Computed values

- cleavage of the Si-N bond in Si(NH2)3-N(SiH3)2 (Si3N4 cluster model) by aqueous HF in the presence of H3PO4, associative route in 1 M pre-associated etchant with 3 extra explicit solvent waters: ωB97M-V/SMD//B3LYP-D4 (remark: this method missed its lab check) ΔE(IM3, adduct) relative to separated reactants -253.8 kJ mol⁻¹, ΔE_elec of TS4 (Si–F cleavage) vs. separated reactants -133.4 kJ mol⁻¹, E(adduct INT4) − E(separated reactants) -135.2 kJ mol⁻¹, electronic energy of adduct intermediate I5 measured from the separated-reactant limit -169.4 kJ mol⁻¹, electronic energy of the sixth transition state relative to the separated reactants (H transfer) -161.7 kJ/mol, electronic energy of the sixth intermediate relative to the separated reactants (adduct) -204.1 kJ/mol
- Si–N bond cleavage in Si(NH2)2(OH)-N(SiH3)2 (a silicon nitride cluster model) by HF2⁻ with NH4⁺ in aqueous solution, associative route in 1 M pre-associated etchant with 3 extra explicit solvent waters: ωB97M-V/SMD//B3LYP-D4 (remark: this method missed its lab check) ΔE(IM3, adduct) relative to separated reactants -144.1 kJ mol⁻¹, electronic energy of the fourth transition state (hydrogen transfer) relative to the isolated reactants -86.5 kJ mol⁻¹, E(adduct INT4) − E(separated reactants) -99.2 kJ mol⁻¹, ΔE_TS5 for H transfer vs. separated reactants -60.6 kJ mol⁻¹, electronic energy of adduct intermediate I5 measured from the separated-reactant limit -82.1 kJ mol⁻¹, electronic energy of the sixth transition state relative to the separated reactants, Si-N breaks -63.9 kJ mol⁻¹
- breaking of the Hf-O bond in a cluster model of HfO2, Hf(OH)3-OHf(OH)3, on reaction with H3PO4 in the aqueous phase, no additional explicit waters, 1 M etchant, path with the incoming group binding the metal first: ωB97M-V/SMD//B3LYP-D4 (remark: this method missed its lab check; includes the metal's uptake of water; the metal may hold too few waters; forms with a further bridge, which can be much lower, were left out) electronic reaction energy from the separated reactants to the third intermediate, bond whole, new non-water group on the metal -127.0 kJ mol⁻¹, electronic energy of the fourth transition state relative to the separated reactants (Hf-O forms) -116.0 kJ/mol, electronic energy of the fourth intermediate relative to the separated reactants (with the bond whole and a new group other than water on the metal) -160.2 kJ/mol, electronic energy of TS5 (Hf–O bond cleavage) relative to the separated reactants -112.2 kJ mol⁻¹, electronic energy change from the isolated reactants to the product complex -110.9 kJ mol⁻¹
- the aqueous cleavage of the Si-O bond of SiF3-OAl(OH)2(H2O) (a cluster model of a silicate of Al) by HF, 3 further explicit waters, etchant at 1 mol/L, associative path: ωB97M-V/SMD//B3LYP-D4 (remark: this method missed its lab check; includes the metal's uptake of water; the metal may hold too few waters; forms with a further bridge, which can be much lower, were left out) ΔE(IM3, adduct) relative to separated reactants -111.3 kJ mol⁻¹, electronic energy of the fourth transition state (hydrogen transfer) relative to the isolated reactants -106.3 kJ mol⁻¹, E(adduct INT4) − E(separated reactants) -119.7 kJ mol⁻¹, electronic energy of TS5 (Si–O bond cleavage) relative to the separated reactants -77.7 kJ mol⁻¹, electronic energy change from the isolated reactants to the product complex -92.4 kJ mol⁻¹
- Si-N cleavage by aqueous HF/HCl in a Si(CH3)(NH2)2-NHSiH3 cluster representing SiCN, associative route in 1 M pre-associated etchant with 3 extra explicit solvent waters: ωB97M-V/SMD//B3LYP-D4 (remark: this method missed its lab check) ΔE(IM3, adduct) relative to separated reactants -170.3 kJ mol⁻¹, electronic energy change from the isolated reactants to the product complex -227.3 kJ mol⁻¹